Calculated properties

Calculations on an isolated slab with 6 metal-atom layers built from bulk ferroelectric Pca21 Hf0.5Zr0.5O2 in the (111) orientation (polar axis c, Hf and Zr in alternate planes, with 1 × (OH⁻ added on the positive face and H⁺ added on the negative face), doped with 2 Gd for Hf and 1 O vacancy per 45 Å² cell, dopants in the middle layers) with one-shot HSE06 on r2SCAN+rVV10 orbitals and geometries (remark: not checked against measurements; the doped film is only metastable; sensitive to the arrangement of H; the k-mesh can miss a band edge; 4f levels left out) yield an ionisation energy (polarization's positive face) of 7.35 eV, an ionisation energy (polarization's negative face) of 6.33 eV, an electron affinity (polarization's positive face) of 2.37 eV, an electron affinity (polarization's negative face) of 1.35 eV and a computed band gap (counting any surface states) of 4.98 eV.

With r²SCAN, we obtain for oxygen vacancy near the a-Hf0.5Zr0.5O2/a-SiO2 interface (5.4 Å into the amorphous SiO2 from interface 1, total charge 0, reaction: Si-Si + H2 → Si-H + H-Si) (remark: one path at one site in one model; not checked against measurements) a forward barrier of 3.30 eV.